Computed values

| Crystal | Space group | Case | experimental value | Method | Remark | Ionization potential [eV] |
|---|---|---|---|---|---|---|
| w-AlN | - | (10$\bar{1}$0)-oriented surface, d$_{slab}$ = 10.8 Å | AlN (P63mc): ionisation energy 9.5 eV (air-exposed epitaxial film, unchanged after sputter and anneal, synchrotron ARUPS) | RPBE | - | 5.5 |
| AlInN$_{2}$ | Cm | (010)-oriented surface, d$_{slab}$ = 5.0 Å | - | HSE06@PBE | - | 6.0 |
| BiScSTe2 | - | sheet | - | GGA-PBE | doubtful | 5.9 |
| H4MgMnO4 | - | sheet | - | r2SCAN meta-GGA | not the ground state | 2.0 |
| GaB$_{2}$As$_{3}$ | Cmc2$_{1}$ | (110)-oriented surface, d$_{slab}$ = 10.7 Å | - | PBE+D4 | - | 4.7 |
| GaIn$_{4}$P$_{2}$As$_{3}$ | R3m | (11$\bar{2}$0)-oriented surface, d$_{slab}$ = 8.4 Å | - | PBE+D3 | - | 5.0 |
| trigonal ZrLi$_{2}$F$_{6}$ | - | (10$\bar{1}$0)-oriented surface, d$_{slab}$ = 4.3 Å | - | DFT-LDA | - | 8.8 |
| As$_{2}$Se$_{3}$ | C2/m | 2D sheet, N = 2 layers | - | SCAN | - | 5.4 |
| BiSb$_{3}$Se$_{2}$Te$_{4}$ | - | 2D sheet | - | PBE0@PBE | - | 5.5 |
| NbTaLi$_{2}$O$_{6}$ | R$\bar{3}$ | (11$\bar{2}$0)-oriented surface, d$_{slab}$ = 7.7 Å | - | GGA-PBE | - | 7.0 |
| YOCl | P4/nmm | (101)-oriented surface, d$_{slab}$ = 6.6 Å | - | GGA-PBE | - | 6.4 |
| InTe | - | 2D sheet | - | GGA-PBEsol | - | 4.9 |
| SnSi$_{2}$Ge$_{3}$ | I$\bar{4}$m2 | (100)-oriented surface, H-passivated thin film, t = 6.1 Å | - | RPBE | - | 4.4 |
| CdPbS$_{2}$ | Pmn2$_{1}$ | (100)-oriented surface, d$_{slab}$ = 5.8 Å | - | HSE06 hybrid DFT | - | 5.4 |
| zinc-blende HfC | F$\bar{4}$3m | (110)-oriented surface, d$_{slab}$ = 7.1 Å | - | DFT-LDA | - | 3.7 |
| Sn$_{2}$STe | R$\bar{3}$m | (11$\bar{2}$0)-oriented surface, d$_{slab}$ = 8.5 Å | - | r2SCAN meta-GGA | - | 4.6 |